First-principles data

monoclinic FrBiO2 (francium bismuth oxide) (C2/c)
functional: r2SCAN+rVV10
principal EFG component V<sub>zz</sub> at the Fr site: 21.5 ×10²¹ V/m²
EFG asymmetry parameter η at the Fr site: 0.84
principal EFG component V<sub>zz</sub> at the Bi site: -64.1 ×10²¹ V/m²
EFG asymmetry parameter η at the Bi site: 0.87
magnitude of C<sub>Q</sub>(Bi): 654 MHz
highest Bi NQR frequency: 102 MHz

MgIn<sub>5</sub>S<sub>8</sub> (No. 216)
functional: DFT (r2SCAN)
principal EFG component V<sub>zz</sub> at the Mg site: 0.00 ×10²¹ V/m²

3R-Ta<sub>2</sub>CS<sub>2</sub>
functional: r2SCAN+rVV10
principal EFG component V<sub>zz</sub> at the S site: -1.67 ×10²¹ V/m²
EFG asymmetry parameter η at the S site: 0.00
magnitude of C<sub>Q</sub>(S): 2.81 MHz
highest S NQR frequency: 1.40 MHz

Hf<sub>4</sub>C<sub>2</sub>O (No. 12)
functional: DFT (r2SCAN)
principal EFG component V<sub>zz</sub> at the C site: 0.17 ×10²¹ V/m²
EFG asymmetry parameter η at the C site: 0.45
principal EFG component V<sub>zz</sub> at the O site: -2.30 ×10²¹ V/m²
EFG asymmetry parameter η at the O site: 0.88
magnitude of C<sub>Q</sub>(O): 1.42 MHz
highest O NQR frequency: 0.384 MHz

MgRh2CuB (P4/mmm)
functional: DFT (r2SCAN)
principal EFG component V<sub>zz</sub> at the Mg site: -0.88 ×10²¹ V/m²
EFG asymmetry parameter η at the Mg site: 0.00
magnitude of C<sub>Q</sub>(Mg): 4.22 MHz
highest Mg NQR frequency: 1.27 MHz
principal EFG component V<sub>zz</sub> at the Rh site: 7.35 ×10²¹ V/m²
EFG asymmetry parameter η at the Rh site: 0.21

TlCuAlF<sub>6</sub> (No. 5)
functional: r2SCAN+U
principal EFG component V<sub>zz</sub> at the Al site: -0.43 ×10²¹ V/m²
EFG asymmetry parameter η at the Al site: 0.56
magnitude of C<sub>Q</sub>(Al): 1.54 MHz
highest Al NQR frequency: 0.437 MHz

Tl-1201 (TlBa<sub>2</sub>CuO<sub>5</sub>)
functional: DFT (r2SCAN)
principal EFG component V<sub>zz</sub> at the Cu site: -10.1 ×10²¹ V/m²
EFG asymmetry parameter η at the Cu site: 0.00
magnitude of C<sub>Q</sub>(Cu): 53.5 MHz
highest Cu NQR frequency: 26.7 MHz

Ag2ZnAl (Cm)
functional: DFT (r2SCAN)
principal EFG component V<sub>zz</sub> at the Zn site: 1.02 ×10²¹ V/m²
EFG asymmetry parameter η at the Zn site: 0.82
magnitude of C<sub>Q</sub>(Zn): 3.01 MHz
highest Zn NQR frequency: 0.820 MHz
principal EFG component V<sub>zz</sub> at the Al site: -0.57 ×10²¹ V/m²
EFG asymmetry parameter η at the Al site: 0.35

PrIr2B2 (Fddd)
functional: DFT (r2SCAN)
principal EFG component V<sub>zz</sub> at the B site: 1.20 ×10²¹ V/m²
EFG asymmetry parameter η at the B site: 0.96
magnitude of C<sub>Q</sub>(B): 1.18 MHz
highest B NQR frequency: 0.675 MHz

MgPd<sub>8</sub>Ga<sub>2</sub> (No. 12)
functional: DFT (r2SCAN)
principal EFG component V<sub>zz</sub> at the Mg site: -0.72 ×10²¹ V/m²
EFG asymmetry parameter η at the Mg site: 0.27
magnitude of C<sub>Q</sub>(Mg): 3.44 MHz
highest Mg NQR frequency: 1.02 MHz
principal EFG component V<sub>zz</sub> at the Ga site: -3.55 ×10²¹ V/m²
EFG asymmetry parameter η at the Ga site: 0.67

Cs<sub>2</sub>TlP (No. 44)
functional: r2SCAN+rVV10
principal EFG component V<sub>zz</sub> at the Cs site: -13.7 ×10²¹ V/m²
EFG asymmetry parameter η at the Cs site: 0.03
magnitude of C<sub>Q</sub>(Cs): 1.13 MHz
highest Cs NQR frequency: 0.243 MHz
principal EFG component V<sub>zz</sub> at the Tl site: 68.5 ×10²¹ V/m²
EFG asymmetry parameter η at the Tl site: 0.25

Ca8GaSn2 (C2/m)
functional: DFT (r2SCAN)
principal EFG component V<sub>zz</sub> at the Ga site: 3.27 ×10²¹ V/m²
EFG asymmetry parameter η at the Ga site: 0.50
magnitude of C<sub>Q</sub>(Ga): 13.5 MHz
highest Ga NQR frequency: 7.04 MHz
principal EFG component V<sub>zz</sub> at the Sn site: 5.32 ×10²¹ V/m²
EFG asymmetry parameter η at the Sn site: 0.86

Fe2Co3 (R-3m)
functional: DFT (r2SCAN)
principal EFG component V<sub>zz</sub> at the Fe site: -0.88 ×10²¹ V/m²
EFG asymmetry parameter η at the Fe site: 0.00

NaTlPbCl6 (P-31c)
functional: r2SCAN+rVV10
principal EFG component V<sub>zz</sub> at the Na site: 0.134 ×10²¹ V/m²
EFG asymmetry parameter η at the Na site: 0.00
magnitude of C<sub>Q</sub>(Na): 0.336 MHz
highest Na NQR frequency: 0.168 MHz
principal EFG component V<sub>zz</sub> at the Tl site: 1.08 ×10²¹ V/m²
EFG asymmetry parameter η at the Tl site: 0.00

double perovskite Ba<sub>2</sub>EuNbO<sub>6</sub> (No. 225)
functional: DFT (r2SCAN)
principal EFG component V<sub>zz</sub> at the Ba site: -0.43 ×10²¹ V/m²
EFG asymmetry parameter η at the Ba site: 0.00
magnitude of C<sub>Q</sub>(Ba): 2.45 MHz
highest Ba NQR frequency: 1.22 MHz
principal EFG component V<sub>zz</sub> at the Nb site: -0.55 ×10²¹ V/m²
EFG asymmetry parameter η at the Nb site: 0.00

Pd<sub>6</sub>PtBi (No. 123)
functional: DFT (r2SCAN)
principal EFG component V<sub>zz</sub> at the Bi site: -1.03 ×10²¹ V/m²
EFG asymmetry parameter η at the Bi site: 0.00
magnitude of C<sub>Q</sub>(Bi): 10.5 MHz
highest Bi NQR frequency: 1.75 MHz